We ran N12 on the point defect Sn_{Ga} in tantalum gallium silicide (Ta5GaSi2) (Fmmm) (1-in-4 replacement) and found that its density of states within about 0.4 eV of the Fermi level is 0.315 states/eV per atom.